compound & space group & functional & longitudinal acoustic velocity (polycrystalline average) [km/s] & aggregate shear-wave velocity V$_{S}$ [km/s] & Θ$_{D}$ (elastic) [K] & observed \\
\hline
cubic ordered AlSb$_{0.25}$As$_{0.75}$ & P-43m & PBE+D3(BJ) & 5.555 & 3.135 & 356.8 & - \\
FePd & P63/mmc & GGA-PBEsol & 5.325 & 2.651 & 374.3 & - \\
hexagonal intermetallic PdNi & P-6m2 & GGA-PBE & 4.832 & 2.223 & 313.7 & - \\
zinc-blende GaAs & F-43m & DFT-LDA & 4.994 & 2.916 & 342.5 & longitudinal speed of sound = 5.24 km/s, transverse speed of sound = 3.35 km/s (single crystal, 300 K, piezoelectrically active shear mode), Debye temperature = 344 K (zincblende, 300 K) \\
monoclinic yttrium lutetium oxide YLuO$_{3}$ & C2/m & GGA-PBEsol & 5.272 & 2.499 & 357.1 & - \\
Cr2CoAl & F-43m & MACE-MPA-0 (machine-learned potential) & 6.173 & 3.532 & 511.7 & - \\
fcc Cu & - & PET-OMat-S (machine-learned potential) & 4.848 & 2.337 & 343.8 & longitudinal speed of sound = 5010 m/s (298 K, rolled), transverse speed of sound = 2325 m/s (fcc), Debye temperature = 343 K (low-temperature value) \\
B2 RhAl & Pm-3m & PET-MAD-S 1.6 (machine-learned potential) & 6.241 & 3.636 & 507.5 & - \\
diamond cubic Si & - & r2SCAN meta-GGA & 9.017 & 5.424 & 656.7 & longitudinal speed of sound = 8.43 km/s (approximate), transverse speed of sound = 5.41 km/s, Debye temperature = 645 K (cubic, single crystal) \\
NaCl-type CdS & - & r2SCAN meta-GGA & 4.761 & 2.558 & 311.9 & CdS (P63mc): longitudinal speed of sound = 4.5 km/s (300 K), Debye temperature = 219 K; CdS (wurtzite, P63mc): transverse speed of sound = 1.84 km/s \\
rhombohedral ordered Cd$_{0.75}$Zn$_{0.25}$Te$_{0.25}$Se$_{0.75}$ & R3m & GGA-PBEsol & 3.617 & 1.663 & 182.9 & - \\
cubic perovskite CsCdCl$_{3}$ & - & PET-MAD-S 1.6 (machine-learned potential) & 3.744 & 2.052 & 221.7 & - \\